α-cristobalite SiO2(101) with 4.9 single silanols per nm², band of the Si-O stretch of OH bonded to Si (mixed with the bend of OH bonded to Si; motion of the slab's own bonds; the lower in wavenumber of 2 such; one mode per cell) at the reacting site before the step O-MoCl4* + H2O → O-MoCl3(OH)* + HCl (earlier: MoCl5 binds at O-H and loses Cl as HCl), 1.6 nm² cell by rev-vdW-DF2 (remark: such values missed their lab check in r2SCAN+rVV10) => harmonic wavenumber 882 cm-1
zinc-blende InP (F-43m), Si on In's site next to a vacancy of P, charge 0, Cs symmetry, local vibrational mode: the 2nd highest of 6 by r2SCAN => harmonic wavenumber 367 cm-1, harmonic wavenumber (64-site cell, one k-point) 370 cm-1, harmonic wavenumber (³⁰Si in place of ²⁸Si at the defect's Si) 362 cm-1
(0001) surface of β-Si3N4 bearing 6.0 NH2 and 6.0 NH per square nanometer, band of the bend of NH bonded to two Si (mixed with the antisymmetric Si-N stretch of NH bonded to two Si; the lower in wavenumber of 2 such; one mode per cell) at the reacting site after the step Ru(chd)(CO)3 → Ru(chd)(CO)2* + CO (chd = 1,3-cyclohexadiene), 1.5 nm² surface cell by rev-vdW-DF2 (remark: such values missed their lab check in r2SCAN+rVV10; the product may have lower forms) => harmonic wavenumber 1128 cm-1
amorphous InGaZnO4 with 6.9 OH/nm², band of the Ga-O stretch of O bonded to Ga and Si (one mode per cell) at the reacting site after the step O-Si(SiCl3)Cl2* + H2O → O-Si(SiCl3)Cl(OH)* + HCl (earlier: Si2Cl6 binds at O-H and loses Cl as HCl; SiCl3 = trichlorosilyl), 1.2 nm² surface cell by r2SCAN+rVV10 (remark: such values missed their lab check in r2SCAN+rVV10; one small patch, and a learned potential made the glass; the product may have lower forms) => harmonic wavenumber 576 cm-1